Computed values

r2SCAN+U predicts that Li2VO3 (space group C2/m) has a density of 3.66 g/cc and an energy relative to competing phases of 30 meV atom⁻¹.
PBEsol, with the gap widened to HSE06's predicts that ordered Mg0.25Hg0.5Cd0.25Ge0.5Si0.5P2 (space group P-4) (carriers: holes) has an electronic dielectric constant with a scissor shift to the HSE06 band gap of 10.0 and a static relative permittivity εr with the bandgap opened to match HSE06 of 13.0.
r2SCAN+rVV10 gives ordered CdSnAs1.5P0.5 (space group C2) a volume of 27.2 A^3/atom.
r²SCAN predicts that Zn2SnO4 (space group P4122) has a density of 6.42 g/cc, an energy relative to competing phases of 8 meV atom⁻¹ and an atomisation energy per atom of 4.24 eV/atom. Measurements on Zn2SnO4 (spinel, Fd-3m) find a density of 6.393 g/cm³ (X-ray density).
r²SCAN predicts that La7PmBi7IO32 (space group P1) has a G of 41 GPa and a Young's modulus (Y) of 110 GPa.
r2SCAN+U+rVV10 gives Cu10Al11SiO23F (space group Pm) a calculated band gap Eg of 2.61 eV.
r²SCAN predicts that TiO2 (space group I4/mmm) has an optical dielectric constant entering the Fröhlich polaron model of 3.81.
r2SCAN+U gives the (100) surface of liebenbergite (Ni2SiO4) an adsorption energy E_ads of H2O on a surface metal or metalloid cation of -1.15 eV, an adsorption energy E_ads of NH3 on a surface metal or metalloid cation of -1.34 eV and an adsorption energy difference (H2O minus NH3) at a metal or metalloid cation site of 0.18 eV.
r²SCAN predicts that Nb11FeSi24 (space group C222) has a density of 5.63 g/cc, an energy relative to competing phases of 43 meV atom⁻¹, an atomisation energy per atom of 5.68 eV/atom and a density of states at the Fermi level of 0.32 per eV per atom.
r2SCAN+rVV10 predicts that HgGe10 (space group P6/mmm) has a G of 45 GPa and a Young's modulus (Y) of 109 GPa.
derived from HSE06, and from the study of doping limits (r2SCAN, against HSE06's band edges) gives NaLiMgSiTe4 (space group Pc) an energy difference between the n-type and p-type doping limits of 0.72 eV.
r²SCAN gives Pt3Cu2 (space group P3m1) a G of 76.1 GPa and a Young's modulus (Y) of 205 GPa.
r²SCAN predicts that ThTcCoSi2 (space group I-4m2) has a mean formation energy of a set of vacancies of 2.32 eV.
r2SCANh gives Mg8PtCd7Si16P32 (space group P-4) a net magnetic moment μ of 0.00 μ_B/atom.
r²SCAN gives KTi13Ta3C11O8 (space group P3m1) a density of 5.36 g/cc, an energy relative to competing phases of 93 meV atom⁻¹, an atomisation energy per atom of 7.03 eV/atom and a density of states at the Fermi level of 0.27 per eV per atom.
r²SCAN predicts that the AcGe3 (01-15) surface (space group R-3m) (remark: perhaps lowered by a distortion) has a surface energy γ of 0.55 J/m².